Computed values

Mn₂PbI₆ (C2/m, monoclinic), 2D sheet, 1-layer / PBEsol+DMFT / largest screened d-shell local moment in the paramagnetic phase 4.881 μB / largest equal-time local magnetic moment of any d shell 4.892 μB
SrAu2ZnSn (I-4m2), neutral Zn vacancy, 25-atom cell / r2SCAN / DOS near EF (about ±0.4 eV) 0.449 states/eV per atom
NbTi₃Ge₈ (C222, orthorhombic), neutral point defect V_Ti (site 2 of 2), 24-atom supercell, elemental reference states / r2SCAN / energy of formation 3.25 eV
fergusonite lanthanum orthoniobate, point defect Cd_Nb, 1-in-4 replacement / PBEsol / unit-cell edge length a 7.487 Å / cell parameter along the b axis 11.63 Å / lattice parameter c 5.367 Å / ⟨dNN⟩ (dopant site, 4-fold coordination) 2.183 Å / per-atom volume change ΔV/V0 1.203 %
Ga₃TeSeS, point defect Al_Ga (next to 1 Ga, 1 S and 2 Te) in a sheet, dopant: Al, 16.7% / PBEsol / theoretical width of the largest electronic gap close to EF 1.491 eV / theoretical E_LUMO − E_HOMO 1.491 eV
Pd₂PtFe₉(0001) (P-3m1, trigonal), t_film = 6.4 Å / r2SCAN (remark: doubtful) / degree of spin polarisation around EF -83.97 %
NiY₂F₈(110) (C2/m, monoclinic), t_film = 16.5 Å / r2SCAN+rVV10 / IP 5.42 eV
BiSbSe₃ (Pmn2₁, orthorhombic), 2D sheet, 3-layer / HSEsol (remark: doubtful) / IP 5.34 eV
Mg₃Ca₄ (R-3, rhombohedral), neutral point defect Ca_Mg, supercell size: 28 atoms / AM05 / DOS near EF (about ±0.4 eV) 0.947 states/eV per atom
CuC₃NH₄I (P-1, triclinic) / HISS / theoretical energy band gap 2.49 eV
CrRb₂H₅ (P4/mmm, tetragonal), point defect Co_Cr, 1-in-4 replacement / r2SCAN (remark: not the ground state) / substitution energy 0.30 eV
SrBiBS4 (C2/m), (001) surface, 14.6 Å film / PBEsol / surface energy σ 0.13 J/m²
Ni₄Co₄Fe(001) (I4/mmm, tetragonal), t_film = 6.9 Å / PBEsol / net spin moment 1.37 μB per atom
TaNbMoAl9 (Fmm2), Fe substituting for Al (next to 8 Al, 2 Nb and 2 Ta), 1 in 27 / r2SCAN / DOS near EF (about ±0.4 eV) 0.209 states/eV per atom / degree of spin polarisation around EF -34.09 % / total spin magnetic moment of the cell 2.684 μB / maximum atom-resolved spin moment 2.554 μB
Ge₃SiC(010) (Cm, monoclinic), t_film = 3.7 Å / optB88-vdW / IP 5.03 eV
Sn₃Ag₈(100) (C2/m, monoclinic), t_film = 9.1 Å / r2SCAN+SOC (remark: doubtful) / DOS near EF (about ±0.2 eV) 0.341 states/eV per atom